Computed values

Calculations on the gas-phase electron-impact dissociative ionization e + MoO(OH) → MoO⁺ + OH + 2e with PBE0-D3(BJ)//ωB97X-D3(BJ) (remark: not checked against measurements; a ground state's spin is unsure) yield a thermochemical threshold at 0 K of 12.45 eV.
Calculations on electron-impact ion-pair formation from gas-phase MoF$_3$Cl giving MoF$_2$Cl⁺ and F⁻ with CCSD(T)//ωB97X-D3(BJ) (remark: not checked against measurements) yield a thermochemical threshold at 0 K of 10.42 eV.
With ωB97M-V//ωB97X-D3(BJ), we obtain for the gas-phase ion-pair formation e⁻ + ZrCl3(NC4H8) → ZrCl2(NC4H8)⁺ + Cl⁻ + e⁻ (ligand: pyrrolidino) (remark: not checked against measurements) a thermochemical threshold at 0 K of 8.12 eV.
Calculations on the gas-phase dissociative ionization e⁻ + SeOF4 → SeOF3 + F⁺ + 2 e⁻ with B2GP-PLYP-D3(BJ)//ωB97X-D3(BJ) (remark: not checked against measurements) yield a thermochemical threshold at 0 K of 20.36 eV.
Calculations on the gas-phase dissociative ionization e⁻ + GeH(NMe2) → GeH + NMe2⁺ + 2 e⁻ with ωB97M-V//ωB97X-D3(BJ) (remark: not checked against measurements; a ground state's spin is unsure; the ion is taken intact, though it has a lower isomer) yield a thermochemical threshold at 0 K of 12.09 eV.
Calculations on the gas-phase dissociative ionization e⁻ + WO2(OH)(OtBu) → WO2(OH)⁺ + OtBu + 2 e⁻ with ωB97M-V//ωB97X-D3(BJ) (remark: not checked against measurements) yield a thermochemical threshold at 0 K of 14.00 eV.
Calculations on the gas-phase dissociative ionization e⁻ + n-C3F7I → CF3CF2CFI⁺ + F + 2 e⁻ (parent molecule: heptafluoro-1-iodopropane) with B2GP-PLYP-D3(BJ)//ωB97X-D3(BJ) (remark: this method's mean absolute error is over its lab check's limit) yield a thermochemical threshold at 0 K of 13.21 eV.
Calculations on the gas-phase ion-pair formation e⁻ + Mo(EtCp)(CO) → Mo(CO)⁺ + EtCp⁻ + e⁻ with PBE0-D3(BJ)//ωB97X-D3(BJ) (remark: not checked against measurements) yield a thermochemical threshold at 0 K of 8.83 eV.
With r²SCAN-D4//ωB97X-D3(BJ), we obtain for the gas-phase dissociative electron attachment e⁻ + SiHMe → SiMe⁻ + H (remark: not checked against measurements) a thermochemical threshold at 0 K of 2.08 eV.
With ωB97M-V//ωB97X-D3(BJ), we obtain for electron-impact ion-pair formation from gas-phase SiH$_2$ giving SiH⁺ and H⁻ (remark: not checked against measurements) a thermochemical threshold at 0 K of 10.24 eV.
Calculations on electron-impact ion-pair formation from gas-phase PCl$_3$ giving PCl$_2$⁺ and Cl⁻ with ωB97M-V//ωB97X-D3(BJ) (remark: not checked against measurements) yield a thermochemical threshold at 0 K of 8.23 eV.
Calculations on the gas-phase ion-pair formation e⁻ + TiCl3(OtBu) → TiCl2(OtBu)⁺ + Cl⁻ + e⁻ with PBE0-D3(BJ)//ωB97X-D3(BJ) (remark: not checked against measurements) yield a thermochemical threshold at 0 K of 8.33 eV.